Computed values

c-Si, Tl at a substitutional site; HSE06; nearest-neighbor Tl-Si distance (charge state 0) 2.51 angstrom; displacement of Tl from the lattice site in charge state 0 0.09 angstrom; nearest-neighbor Tl-Si distance (charge state -1) 2.50 angstrom; displacement of Tl from the lattice site in charge state -1 0.03 angstrom